Calculated properties

* monoclinic BaPb<sub>2</sub>Br<sub>5</sub>Cl [Cm, no. 8]: DD-r2SCANH calculated band-gap energy 5.2 eV